Computed values

formula, symmetry, functional, remark, result
BaSrLa4Mg2O10, I422, SevenNet-l3i5+D3(BJ) (machine-learned potential), -, modulus of rigidity (Hill average) 58.00 GPa; E_Hill 147.4 GPa; stiffness matrix element C11 181.1 GPa; stiffness matrix element C12 66.18 GPa; stiffness matrix element C13 69.00 GPa; stiffness matrix element C33 194.8 GPa
Pb2Mn2S3Te, Pm, DFT-PBEsol, not the ground state, modulus of rigidity (Hill average) 8.63 GPa; E_Hill 24.21 GPa; largest local spin magnetic moment μ_spin 4.140 μ_B; Poisson's ratio (Voigt–Reuss–Hill average) 0.403; longitudinal sound velocity vl (polycrystalline) 3.057 km s⁻¹; polycrystalline transverse sound velocity 1.231 km s⁻¹
Pd2Cu3, C2/m, EAM (force field), -, modulus of rigidity (Hill average) 33.60 GPa; E_Hill 93.30 GPa; Poisson's ratio (Voigt–Reuss–Hill average) 0.388; longitudinal sound velocity vl (polycrystalline) 4.254 km s⁻¹; polycrystalline transverse sound velocity 1.818 km s⁻¹; Debye temperature (elastic) 259.0 K
NaLi2YAs2, P-3m1, MACE-MPA-0 (machine-learned potential), -, modulus of rigidity (Hill average) 39.20 GPa; E_Hill 93.98 GPa; stiffness matrix element C11 112.0 GPa; stiffness matrix element C12 29.60 GPa; stiffness matrix element C13 28.81 GPa; stiffness matrix element C33 76.68 GPa
SrYZn4, Immm, MACE-MPA-0 (machine-learned potential), -, modulus of rigidity (Hill average) 24.74 GPa; E_Hill 62.37 GPa; Poisson's ratio (Voigt–Reuss–Hill average) 0.261; longitudinal sound velocity vl (polycrystalline) 3.785 km s⁻¹; polycrystalline transverse sound velocity 2.154 km s⁻¹; Debye temperature (elastic) 251.6 K
Mg2NiCu, P4/mmm, PET-OMat-S (machine-learned potential), -, modulus of rigidity (Hill average) 31.59 GPa; E_Hill 83.50 GPa; stiffness matrix element C11 93.61 GPa; stiffness matrix element C12 71.21 GPa; stiffness matrix element C13 70.73 GPa; stiffness matrix element C33 90.13 GPa
Y2ScRh3Ni3In3, Imm2, SevenNet-l3i5 (machine-learned potential), -, modulus of rigidity (Hill average) 27.29 GPa; E_Hill 75.51 GPa; largest normal-mode wavenumber at the simulation cell's Brillouin-zone center 211.1 cm-1; Poisson's ratio (Voigt–Reuss–Hill average) 0.384; longitudinal sound velocity vl (polycrystalline) 4.173 km s⁻¹; polycrystalline transverse sound velocity 1.813 km s⁻¹
Ga2SSe2, Imm2, PET-OMAD-S (machine-learned potential), -, modulus of rigidity (Hill average) 20.02 GPa; E_Hill 49.18 GPa; Poisson's ratio (Voigt–Reuss–Hill average) 0.228; longitudinal sound velocity vl (polycrystalline) 3.493 km s⁻¹; polycrystalline transverse sound velocity 2.073 km s⁻¹; Debye temperature (elastic) 238.7 K